formula  symmetry  case  method  remark  ionization potential (IP) [eV]
GeSSe  -  free-standing 2D crystal  optB88-vdW  doubtful  4.66
Y2Se3(10-11) slab  R-3c, No. 167  8.8 Å thin film  r2SCAN+rVV10  -  6.71
RhTeBr  P3m1  sheet, 1 layer  HSE06+D3(BJ)  doubtful  6.17
K2PtSb2(100) slab  Cmcm, No. 63  6.9 Å thin film  HSE06  -  3.14